DFT results

[DFT-LDA] wurtzite GaN with B on 4.17% of the cation sites, (0001) film at 0% biaxial strain, one quasi-random Ga46B2N48 cell (remark: the same calculation in r2SCAN+rVV10 missed its lab check): optical permittivity perpendicular to c = 5.64, optical permittivity along c = 5.82
[DD-RSH-CAM] ferroelectric LiNbO3 (space group R3c), W on Li's site: distance from the W atom to its nearest neighbour, O (charge +2) = 2.09 Å, displacement of the W atom from the lattice site (charge +2) = 0.18 Å, distance from the W atom to its nearest neighbour, O (charge +1) = 2.05 Å, displacement of the W atom from the lattice site (charge +1) = 0.33 Å, distance from the W atom to its nearest neighbour, O (charge 0) = 2.06 Å, displacement of the W atom from the lattice site (charge 0) = 0.38 Å
[r2SCAN meta-GGA] interstitial N2 molecule in InGaZnO4 (amorphous), charge 0, as an N2 molecule, with N bonded to Zn at 2.20 Å, and N bonded to In at 2.60 Å (remark: a learned potential made the glass): N-N bond length = 1.095 Å, highest harmonic wavenumber of the defect's atoms, with the host held = 2370 cm-1, mean Bader charge of that N = -0.06 e
[LAK on r2SCAN geometries] InGaZnO4 (R3m) with Ce on 25% of the In sites (3.1×10²¹ cm⁻³), crystal with Ga and Zn in separate layers, periodic array of neutral dopants, at the undoped r2SCAN lattice, no spin-orbit coupling (remark: not checked against measurements; dopant states pin the Fermi level, so the carrier count is an estimate): band velocity relative to the undoped band's (corrected for the array's band folding, conduction band, at the level that 0.5 electrons per dopant would reach) = 1.01, spectral weight kept by the unfolded band (conduction band, at the level that 0.5 electrons per dopant would reach) = 89 %, share of the band on Ce (conduction band, at the level that 0.5 electrons per dopant would reach) = 2.3 %, share of the band on the replaced atom before doping (conduction band, at the level that 0.5 electrons per dopant would reach) = 6.1 %
[PBEsol on HSE06 geometries] monoclinic HfO2(001) on amorphous SiO2, O vacancy with added 2 H (charge -2; 1.2 Å into the monoclinic HfO2 from the interface; nearest its centre are H at 0.9 Å, H at 1.2 Å and Hf at 1.7 Å) in a stack (remark: atoms' shifts narrowly missed their lab check; one small model of the interface): initial-state Hf 4f binding-energy shift caused by the defect (one atom 1.7 Å from the defect's centre, the lower in value of 2 sorts there) = -1.38 eV, initial-state Hf 4f binding-energy shift caused by the defect (one atom 1.7 Å from the defect's centre, the higher in value of 2 sorts there) = -0.81 eV, initial-state O 1s binding-energy shift caused by the defect (one atom 2.6 Å from the defect's centre) = -0.67 eV, initial-state Hf 4f binding-energy shift caused by the defect (one atom 2.7 Å from the defect's centre) = -0.90 eV, initial-state O 1s binding-energy shift caused by the defect (one atom 2.9 Å from the defect's centre) = -0.40 eV, initial-state O 1s binding-energy shift caused by the defect (one atom 3.0 Å from the defect's centre, the lower in value of 2 sorts there) = -0.62 eV
[ωB97M-V//ωB97X-D3(BJ)] dipolar dissociation (DD) channel e⁻ + SeF6 → F⁻ + [SeF5]⁺ + e⁻ (gas phase) (remark: not checked against measurements): thermochemical threshold energy at 0 K = 11.12 eV
[transition-state theory on rev-vdW-DF2//r2SCAN+rVV10] bare Ge(100), with buckled dimers (p(2×2)), reaction B2H6 → B2H5* + H*, 1.28 nm² cell, gas at 10 Pa (remark: this method missed its lab check on sticking probabilities; a lower path may exist; other bonds change too): Arrhenius activation energy of the reaction from the adsorbed state (250 °C) = 0.56 eV, log10 of the rate constant of the reaction from the adsorbed state in s⁻¹ (250 °C) = 6.9, log10 of the reverse rate constant in s⁻¹ (250 °C) = 1.7, log10 of the forward rate per site in s⁻¹, ignoring the reverse reaction (250 °C) = -1.0
[transition-state theory on PBE0-D3(BJ)] gas-phase reaction IrHF5 → IrF4 + HF (remark: not checked against measurements; a lower saddle may have been missed): log10 of the high-pressure rate constant in s⁻¹ (200 °C) = 5.2, log10 of the high-pressure rate constant in s⁻¹ (300 °C) = 6.7, log10 of the high-pressure rate constant in s⁻¹ (400 °C) = 7.8
[B2GP-PLYP-D3(BJ)//ωB97X-D3(BJ)] gaseous GaEtCl2, name: dichloro(ethyl)gallium: vertical ionization energy = 10.58 eV
[ωB97M-V/SMD//B3LYP-D4 with 12 explicit outer waters plus a DLPNO-CCSD(T) correction found without them] loss of H⁺ and H2O from [Y(HO2)2(H2O)5]⁺ to give [Y(HO2)2(OH)(H2O)3] in water, ligand, in any protonation state: peroxide (remark: the same calculation in ωB97M-V/SMD missed its lab check; the method's mean absolute error on like measurements is 1.9 log units): pKa at 25 °C = 8.4
[optB88-vdW//rev-vdW-DF2] Mo(110): N2H4* → 2 NH2* (remark: the same calculation in rev-vdW-DF2 missed its lab check): activation barrier from the adsorbed reactant = 0.24 eV, energy of the transition state relative to the gas-phase reactant = -1.47 eV
[ωB97M-V//ωB97X-D3(BJ)] gas-phase dissociation AlMe3(OH2)⁺ → AlMe2(OH2) + CH3⁺ (remark: not checked against measurements): dissociation energy at 0 K = 5.47 eV
[RPBE on r2SCAN+rVV10 geometries] one In atom on unsupported monolayer h-BN with a hole formed by removing one N and its three neighbours, its 6 rim atoms replaced with O (remark: not checked against measurements): barrier to pass through the sheet from where it lands = 1.51 eV
[HSE06 on r2SCAN geometries] GaN in the P63mc structure containing 9.2×10²⁰ magnesium impurities per cubic centimeter on 2.08% of the gallium lattice positions, periodic array of neutral dopants, at the undoped r2SCAN lattice, no spin-orbit coupling (remark: this method missed its lab check): rise of the absorption edge = 0.222 eV, optical effective mass of the holes = 1.37 m_e, unscreened plasma energy = 0.959 eV
[rev-vdW-DF2 with HSE06 band edges] rhombohedral AlLaO3, antimony replacing lanthanum, with the pure elements as reservoirs (remark: not checked against measurements): formation energy with Fermi level in mid gap = 7.04 eV, most stable charge with Fermi level in mid gap = 0.00 e
[r2SCAN+rVV10//rev-vdW-DF2] reaction MoCp2* → Mo(cyclo[CCHCHCHCH])(Cp)* + H* on Mo/N-terminated β-Mo2N(001) (remark: the same calculation in rev-vdW-DF2 missed its lab check): activation barrier from the adsorbed reactant = 0.19 eV
[ωB97M-V//ωB97X-D3(BJ)] the gas-phase ion-pair formation e⁻ + Ir(thd)(CO)2 → Ir(thd)(CO)⁻ + CO⁺ + e⁻, thd: 2,2,6,6-tetramethyl-3,5-heptanedionato (remark: not checked against measurements): thermochemical threshold energy at 0 K = 15.41 eV
[r2SCAN+rVV10 with HSE06 band edges + a hydrogenic model with r2SCAN's band mass] sphalerite ZnTe, sodium replacing zinc (remark: spin-orbit coupling matters here, and is left out; this method missed its lab check): transition level above valence band (0/-1) = 0.07 eV, transition level below conduction band (0/-1) = 2.25 eV [measured: ZnTe (F-43m): defect level above the valence band = 62.8 meV (for Na, acceptor)]
[HSE06 on r2SCAN geometries] amorphous In-Zn-O with In:Zn = 1:3, O atom (bonded to 1 In and 3 Zn; 3.71 Å from the defect) at an O vacancy (charge 0; the missing O was bonded to 2 In and 2 Zn; nearest metals In at 1.4 Å, Zn at 2.1 Å, In at 2.7 Å, Zn at 3.2 Å and Zn at 3.3 Å) (remark: such values missed their lab check; a learned potential made the glass; includes a lasting rearrangement of the glass; the sign means little, as η is near 1): quadrupole coupling C_Q of ¹⁷O = -1.63 MHz
[r2SCAN+rVV10] CoAl/Hf0.5Zr0.5O2/CoAl capacitor (polar Pca2_1 (001) film, (110) electrodes, short-circuited), 8 cation planes thick, ordered alloy, CsCl-type CoAl strained to fit the film, abrupt single-domain model, polarization counted from cubic fluorite, at the interface that the polarization points away from (remark: not checked against measurements; the electrode is strained by up to 6.9%): areal density of contacts from the film's Zr to the electrode's Al = 6.3 per nm², shortest length of contacts from the film's Zr to the electrode's Al = 2.94 Å, mean length of contacts from the film's Zr to the electrode's Al = 3.15 Å, areal density of contacts from the film's Hf to the electrode's Al = 8.8 per nm², shortest length of contacts from the film's Hf to the electrode's Al = 3.10 Å, mean length of contacts from the film's Hf to the electrode's Al = 3.28 Å
[transition-state theory on rev-vdW-DF2//r2SCAN+rVV10] methylated amorphous SiO2 (a model of SiOCH), with 2.8 Si-CH3 and 1.4 OH per nm², reaction [C2H3O2]* + Ru(EtCp)(NC4H4) → EtCp* + [C2H3O2]Ru(NC4H4) (Ru(EtCp)(NC4H4) = (ethylcyclopentadienyl)(pyrrolyl)ruthenium) at a full inhibitor layer of acetic acid (bound by AcOH + OH* → C2H3O2* + H2O; 0.7 per nm²), 1.45 nm² cell, gas at 10 Pa (remark: not checked against measurements; a higher saddle may lie on the way; from a constrained structure, not a true saddle; one patch of a glass that a learned potential made; the constraint may raise the top; the slab may have a lower form; with estimated vibrations): log10 of the rate constant of the reaction from the adsorbed state in s⁻¹ (250 °C) = -23.9
[vdW-DF2] Hf(NEtMe)4 adsorbed on bare Ir(111), coverage 0.63 per nm², intact (remark: the same calculation in r2SCAN+rVV10 missed its lab check): adsorption energy (negative if bound) = -1.74 eV
[scalar-relativistic r2SCAN] neutral H atom interacting with a neutral Ar atom in vacuum, lowest electronic state found: highest occupied orbital energy (0.6 Å apart) = -2.46 eV, highest occupied orbital energy (0.7 Å apart) = -2.47 eV, highest occupied orbital energy (0.8 Å apart) = -2.51 eV, highest occupied orbital energy (0.9 Å apart) = -2.44 eV, highest occupied orbital energy (1 Å apart) = -2.38 eV, highest occupied orbital energy (1.1 Å apart) = -2.48 eV
[ωB97M-V/SMD//B3LYP-D4] third transition state (TS3) on the pathway in which HF2⁻ attacks Si(SiH3)2(OH)-GeH3 (a cluster representing SiGe) in water and cleaves its Si–Ge bond, 3 further explicit waters, etchant at 1 mol/L, associative path; at this point: H transfer: intrinsic atomic orbital charge on the central Si = 1.10 e, intrinsic atomic orbital charge on the leaving Ge = -0.10 e